Computed values

At the r2SCAN-D4//ωB97X-D3(BJ) level, gaseous MgH(OMe) (name: hydrido(methoxo)magnesium) (remark: not checked against measurements) shows an ionisation energy (vertical) of 9.22 eV, an IP_ad of 8.97 eV, an EA_adiab of 0.36 eV and an anion VDE of 0.89 eV. At the ωB97M-V//ωB97X-D3(BJ) level, gaseous InCl2(OMe) (name: dichloro(methoxo)indium) (remark: not checked against measurements) shows an ionisation energy (vertical) of 10.37 eV, an IP_ad of 9.50 eV, an EA (vertical) of 0.77 eV, an EA_adiab of 2.11 eV and an anion VDE of 3.36 eV. According to B2GP-PLYP-D3(BJ)//ωB97X-D3(BJ), gaseous IrOCl2 (name: dichlorooxoiridium) (remark: not checked against measurements) has an ionisation energy (vertical) of 9.49 eV, an IP_ad of 9.45 eV and an EA_adiab of 2.71 eV. According to PBE0-D3(BJ)//ωB97X-D3(BJ), gaseous SiHCl2Br (name: bromodichlorosilane) has an ionisation energy (vertical) of 10.92 eV and an IP_ad of 10.60 eV. At the r2SCAN-D4//ωB97X-D3(BJ) level, gaseous InCl(NMe2)2 (name: chlorobis(dimethylamido)indium) (remark: not checked against measurements) shows an ionisation energy (vertical) of 7.25 eV, an IP_ad of 7.24 eV, an EA_adiab of 1.46 eV and an anion VDE of 2.21 eV. At the r2SCAN-D4//ωB97X-D3(BJ) level, gaseous GeF2(NH2) (name: amidodifluorogermanium) (remark: not checked against measurements) shows an ionisation energy (vertical) of 9.57 eV, an IP_ad of 8.62 eV, an EA (vertical) of 1.80 eV, an EA_adiab of 2.63 eV and an anion VDE of 3.33 eV. According to B2GP-PLYP-D3(BJ)//ωB97X-D3(BJ), gaseous Te(OMe) (name: methoxotellurium) (remark: not checked against measurements) has an ionisation energy (vertical) of 8.34 eV, an IP_ad of 8.24 eV, an EA (vertical) of 1.64 eV, an EA_adiab of 1.81 eV and an anion VDE of 1.86 eV. According to CCSD(T)//ωB97X-D3(BJ), gaseous AsH2(SMe) (name: (methanethiolato)arsine) (remark: not checked against measurements) has an ionisation energy (vertical) of 9.09 eV, an IP_ad of 8.66 eV, an EA_adiab of 0.07 eV and an anion VDE of 1.07 eV. According to r2SCAN-D4//ωB97X-D3(BJ), gaseous BOCl (name: chlorooxoboron) (remark: not checked against measurements) has an ionisation energy (vertical) of 12.41 eV, an IP_ad of 12.17 eV, an EA_adiab of 0.33 eV and an anion VDE of 1.97 eV. At the r2SCAN-D4//ωB97X-D3(BJ) level, gaseous Sn(OMe)2 (name: dimethoxotin) (remark: not checked against measurements) shows an ionisation energy (vertical) of 9.00 eV, an AIE (cation rearranges) of 8.27 eV, an EA (vertical) of 0.44 eV, an EA_adiab of 0.77 eV and an anion VDE of 1.14 eV. At the B2GP-PLYP-D3(BJ)//ωB97X-D3(BJ) level, gaseous BH(OiPr) (name: hydrido(isopropoxo)boron) (remark: not checked against measurements) shows an ionisation energy (vertical) of 7.64 eV, an IP_ad of 5.91 eV, an EA_adiab of -0.02 eV and an anion VDE of 0.29 eV. At the ωB97M-V//ωB97X-D3(BJ) level, gaseous SeO2 (name: selenium dioxide) shows an ionisation energy (vertical) of 11.86 eV and an EA_adiab of 1.94 eV.